Computed values

Task: estimate the PET-MAD-S 1.6 (machine-learned potential) result for FrCsAt2 (No. 123) (-0.8% biaxial strain in the (001) plane).
Answer: mean atomic volume 57.9 Å³/atom